| Compound | System | Theory | Remark | Mean length of the stretching bonds [Å] | Cartesian force constant between the bond's two atoms (along the bond) [eV/Å²] |
|---|---|---|---|---|---|
| clean Si(111)-2×2 with adatoms | band of the antisymmetric Si-H stretch of SiH2 bonded to two Si (one mode per cell) at the reacting site after the step Si2H6(g) → Si2H5* + H* (at an adatom and the nearest rest atom (bare Si and bare Si)), 1.5 nm² cell | r2SCAN+rVV10 | the product may have lower forms | 1.491 | 16.1 |